First-principles data

Q: What does ωB97X-D3(BJ) give for the gas-phase oxidative addition RhCl3 + H2O → RhH(OH)Cl3 (remark: a species has a lower, rearranged form)?
A: The Hirshfeld charge of the rhodium atom in the product is 0.56 e.